DFT results

Task: estimate the r2SCAN meta-GGA result for monoclinic NbTi₂C₂ (space group C2/c, #15).
Answer: clean-limit London penetration depth (r2SCAN, with any spin-orbit correction) 61 nm, ξ_clean (r²SCAN, incl. spin-orbit coupling correction, if any) 670 nm, electron–phonon coupling constant times mean square phonon energy (r2SCAN, including any spin–orbit correction) 891 meV² and ω_log (r2SCAN, with any SOC correction) 36.1 meV

Task: estimate the Boltzmann equation in r2SCAN result for monoclinic UBiBaKO₇ (space group P2₁/m, #11).
Answer: off-diagonal share of the lattice thermal conductivity at room temperature from r2SCAN Boltzmann transport 29.05 %, ratio of κL in the most conductive direction to that in the least conductive at room temperature (Boltzmann transport, r²SCAN) 1.20, minimum over directions of the lattice thermal conductivity κl at room temperature from r2SCAN Boltzmann transport 1.31 W/(m K), average phonon linewidth-to-frequency ratio at room temperature from the Boltzmann transport equation with r2SCAN 5.26 % and lattice thermal conductivity (κxx + κyy + κzz)/3 at room temperature (r2SCAN, BTE) 1.47 W/(m K)

Task: estimate the PBEsol+U, on the structure from r2SCAN+U result for orthorhombic Ti₃Mn₂GeO₁₂ (space group Cmmm, #65).
Answer: electronic part of the relative permittivity (εel) 8.22

When ScB12 (Fm-3m) is measured, the density is 2.836 g/cm³ (cubic, X-ray density).
Q: What does r2SCAN meta-GGA give for cubic ScB₁₂ (space group Fm-3m, #225)?
A: The ρ_calc is 2.86 g/cm3, the energy above the lowest-energy combination of other phases is -18 meV/atom, the cohesive energy is 6.25 eV/atom and the D(EF) is 0.08 per eV per atom.

Q: What does r2SCAN meta-GGA give for trigonal AlBiTeO₆ (space group P-31c, #163) (temperature: 300)?
A: The phonon thermal conductivity along the c axis at room temperature from r2SCAN Boltzmann transport calculations is 5.09 W/(m K).

Task: estimate the r2SCAN+rVV10 result for orthorhombic Al₂InSb₃ (space group Imm2, #44).
Answer: ρ_calc 4.79 g/cm3, energy above the lowest-energy combination of other phases 2 meV/atom and cohesive energy 3.31 eV/atom

Task: estimate the r2SCAN meta-GGA result for orthorhombic Al₅Au₃Sc₂ (space group Cmc2₁, #36).
Answer: modulus of elasticity in shear 54 GPa and elastic modulus 139 GPa

Task: estimate the r2SCAN meta-GGA result for orthorhombic Mo₂WGaCuO₈ (space group Cmc2₁, #36).
Answer: ρ_calc 7.56 g/cm3, energy above the lowest-energy combination of other phases 106 meV/atom and cohesive energy 5.62 eV/atom

Q: What does HSE06 hybrid DFT give for PbBiCuTe3 (space group Pnma)?
A: The ΔHf is -0.3 eV/atom.

Task: estimate the r2SCAN meta-GGA result for rhombohedral Au₃Pt (space group R-3m, #166).
Answer: average volume per atom 17 A^3/atom

Q: What does AMSET without the carriers' screening of phonons (r2SCAN's bands fitted to HSE06's, with spin-orbit coupling) give for ScSeS (space group P-1)?
A: The AMSET-calculated electron mobility μe at 600 K is 9 cm²/(V s), the maximum n-type power factor at 600 K (AMSET) is 19.9 μW/(cm K²), the AMSET thermopower at n = 10¹⁹ cm⁻³ and T = 600 K is -511 μV K⁻¹, the ZT at optimal n-type doping (T = 600 K, assumed κL) is 0.83, the electron drift mobility along the second-best axis at T = 600 K from AMSET is 1 cm²/(V s) and the polar optical phonon scattering rate of electrons in the pure crystal at 600 K is 244.6 per ps.

Task: estimate the r2SCAN+rVV10 result for the (0 1 0) facet of orthorhombic PtTl₂Se₂ (space group Pbam, #55).
Answer: surface formation energy 0.5 J m⁻²

Q: What does r2SCAN meta-GGA give for Hg2SbAs2P (space group P21)?
A: The net magnetization is 0.0 Bohr magnetons per atom.

Q: What does r2SCAN, calibrated give for double perovskite InCs₂SbCl₆?
A: The antimony-121 chemical isomer shift is -10.02 mm/s.

Task: estimate the r2SCAN meta-GGA result for cubic CuS (space group F-43m, #216).
Answer: root-mean-square Fermi speed ⟨v_F²⟩^(1/2) 5.28 10⁵ m/s, ħω_p,a 5.91 eV, plasma energy along the b direction 5.91 eV and plasma energy along the c direction 5.91 eV

Q: What does r2SCAN meta-GGA give for tetragonal InZnHgCuTe₄ (space group I-4, #82)?
A: The B0 is 47 GPa.